First-principles data

MgZr₃Ir₂NiAl₂ (Amm2) by PET-OMat-S (machine-learned potential) → min. optical phonon freq. at Γ (imag. as negative) 108.7 cm⁻¹
CaZnOS (P6₃mc) by GGA-PBEsol → min. optical phonon freq. at Γ (imag. as negative) 68.62 cm⁻¹
Mg-Y-Zn-In compound MgYZn₂In (I4̄m2) by AM05 → min. optical phonon freq. at Γ (imag. as negative) 99.97 cm⁻¹
β-W, ε_biax = -1.5% in the (001) plane by GGA-PBEsol → min. optical phonon freq. at Γ (imag. as negative) 101.6 cm⁻¹
scandium niobium oxide ScNbO₄ (I4₁/a) by SevenNet-l3i5 (machine-learned potential) → min. optical phonon freq. at Γ (imag. as negative) 72.64 cm⁻¹
wurtzite MgTe (P6₃mc), [112̄0]–[0001] shear strain: +1.5% by GGA-PBEsol → min. optical phonon freq. at Γ (imag. as negative) 36.30 cm⁻¹, orientation-averaged phonon thermal conductivity at 300 K 8.046 W/m-K, κph(300 K) perpendicular to the c axis 7.706 W/m-K, lattice thermal conductivity in the c direction at 300 K 8.726 W/m-K, mean phonon thermal conductivity κph at 300 K, excluding phonon-isotope scattering 8.273 W/m-K
magnesium mercury zinc telluride MgHg₂Zn₃Te₆ (P3m1) by GGA-PBEsol → min. optical phonon freq. at Γ (imag. as negative) 16.44 cm⁻¹, orientation-averaged phonon thermal conductivity at 300 K 1.902 W/m-K, κph(300 K) perpendicular to the c axis 2.255 W/m-K, mean phonon thermal conductivity κph at 300 K, excluding phonon-isotope scattering 1.927 W/m-K
Al4BP5 (R3m) by GFN1-xTB (tight binding) → min. optical phonon freq. at Γ (imag. as negative) 67.08 cm⁻¹
potassium indium chloride K₃In₂Cl₅ (I4/mmm) by PET-OMat-S (machine-learned potential) → min. optical phonon freq. at Γ (imag. as negative) 20.93 cm⁻¹
orthorhombic SiS₂ by HSE06+D3 → min. optical phonon freq. at Γ (imag. as negative) 64.03 cm⁻¹
GaGeSb₂ (R3̄m) by GGA-PBEsol → min. optical phonon freq. at Γ (imag. as negative) 86.91 cm⁻¹
Zr-Ta-Ir compound Zr₂TaIr (P4₂/mmc) by GGA-PBEsol → min. optical phonon freq. at Γ (imag. as negative) 85.21 cm⁻¹, 300 K lattice-scattering resistivity in the basal plane 50.56 micro-ohm cm, e-ph resistivity at 300 K (I ∥ c) 58.65 micro-ohm cm, electron-phonon coupling strength λ 0.785, electron mean free path at 300 K 2.372 nm